Calculations on iron tetranitride (Fd-3m, #227) with DFT (r2SCAN) yield a luminous transmittance in daylight (200 nm film) of 6 %, a reflectivity R(λ = 633 nm) of 24 %, a plasmonic quality factor −ε_1/ε_2 at 633 nm of 0.21 and a variation of reflectance R with polarisation at 633 nm of 0 points.